SrAgGe3 in I4mm | GGA-PBEsol | theoretical band gap: 0.0 eV
Fr2H4Ni in I4/mmm, No. 139 | HLE17 | theoretical band gap: 2.2 eV
Bi2Hg in P-3m1, No. 164 | HISS+SOC | theoretical band gap: 0.0 eV
CoFe3Pt4(110) in P4/mmm, No. 123, d_slab = 3.8 Å | HSE | theoretical band gap: 0.0 eV
CuRh3Zn2, (010)-cut slab, thickness ≈ 13 Å, indexed as {110} in the underlying cubic cell, Au substituted for the outermost Cu | HSE | theoretical band gap: 0.0 eV
Rb2CdZn2S4 in C2/m, (010) surface, 7.7 Å film | GAM | theoretical band gap: 1.8 eV
HfZrO4 in Pmn21 | HSE | theoretical band gap: 4.5 eV
BaInPdSn2, (100)-cut slab, approximately 10 Å thick, indexed in the ordered unit cell, with Cd on the outermost In sites | HSE | theoretical band gap: 0.0 eV
AuCuMgY in F-43m, No. 216 | HSE | theoretical band gap: 0.0 eV
Pb2S3Sn in Immm, No. 71 | HSE12s | theoretical band gap: 0.3 eV
Mg3Pd3Ga2 in Cmcm, (110) surface, 7.7 Å film | r²SCAN | theoretical band gap: 0.0 eV
Ba3P4Zn2 in C2/m, No. 12 | AM05 | theoretical band gap: 0.0 eV